Simulation summary

## Ir thermal ALD on Ir(211) with Ir(acac)(CO)₂ as the precursor and O₃ as the co-reactant, doses: 10 Pa for 2 s then 100 Pa for 10 s, with 5 s purges, acac: acetylacetonate
a mean-field microkinetic model on rev-vdW-DF2 (worse than guessing on published processes) results
remark: this model missed its lab check; every site acts as a step edge in the model; the precursor already loosens a ligand as it lands; the model has no sink for the precursor's carbon, so any that stays limits growth; self-limited growth
net Ir atom uptake per ALD cycle at 200 °C: 1.2 atoms/nm²
net Ir atom uptake per ALD cycle at 300 °C: 5.3 atoms/nm²

## IrSi growth on Si-terminated IrSi(011) (unit cell with b < a < c) by thermal ALD with sequential pulses of (η5-C5H5)Ir(C2H4)2 and SiH₃Cl, doses: 10 Pa for 2 s then 100 Pa for 10 s, with 5 s purges
a mean-field microkinetic model on RPBE//rev-vdW-DF2 (worse than guessing on published processes) results
remark: this model missed its lab check; growth from the precursor alone may be false; the model has no sink for the precursor's carbon, so any that stays limits growth; some by-products' volatility is assumed; no growth of IrSi; that may be false, as this functional puts deposition too far uphill; not yet steady
net Ir atom uptake per ALD cycle at 100 °C: 0.00 atoms/nm²
net Si atom uptake per ALD cycle at 100 °C: 0.00 atoms/nm²
net Ir atom uptake per ALD cycle at 200 °C: 0.00 atoms/nm²
net Si atom uptake per ALD cycle at 200 °C: 0.010 atoms/nm²